compound; case; method; remark; Mg Bader charge (ground state) [e]; QTAIM charge of Mg in the presence of the core hole, including the hole's charge [e]
pristine MgO (100) facet; "surface Mg atom (bonded to 5 O, and to C of the adsorbate; 0.1 Å above the adsorbate-free surface's top heavy atom) beside intact adsorbed CF2, coverage = 0.71/nm2"; r2SCAN on r2SCAN+rVV10 geometries; at best metastable, as a reacted form is lower; 1.66; 2.23